SiS2 (#182) was studied in SevenNet-l3i5 (machine-learned potential), where its lowest optical phonon at the zone centre (negative if imaginary) equals -142.8 cm⁻¹.
Within r²SCAN+D3(BJ), double perovskite LiLa2NbO6 (under biaxial strain of +1% in the (001) plane) is found to have a lowest optical phonon at the zone centre (negative if imaginary) of 66.27 cm⁻¹, a mean electronic relative permittivity of 4.597 and a long-wavelength refractive index (mean over directions) of 2.144.
Within r²SCAN, Rb2K2Sr3CaBi4 (#42) (cell parameters taken from Rb2K2Sr3CaSb4) is found to have a lowest optical phonon at the zone centre (negative if imaginary) of 33.21 cm⁻¹, a mean electronic relative permittivity of 6.084 and a long-wavelength refractive index (mean over directions) of 2.467.
Within PET-OMat-S (machine-learned potential), chalcopyrite ZnSiN2 (under biaxial strain of +2% in the (110) plane, other dimensions fixed) is found to have a lowest optical phonon at the zone centre (negative if imaginary) of 160.5 cm⁻¹.
Within PET-OMat-S (machine-learned potential), ZrAuCu4 (#216) is found to have a lowest optical phonon at the zone centre (negative if imaginary) of 100.1 cm⁻¹.
In2Ga2AsP2Sb (P2) (+1% biaxial strain in the (100) plane) was studied in r²SCAN, where its lowest optical phonon at the zone centre (negative if imaginary) equals 58.69 cm⁻¹.
Within r²SCAN+D3(BJ), HfZrPtSe6 (#156) (+1.12% [11-20]/[1-100] shear strain) is found to have a lowest optical phonon at the zone centre (negative if imaginary) of 19.56 cm⁻¹.
InGa3AsSb3 (Cm) (at 3 GPa) was studied in PET-MAD-S 1.6 (machine-learned potential), where its lowest optical phonon at the zone centre (negative if imaginary) equals 40.18 cm⁻¹.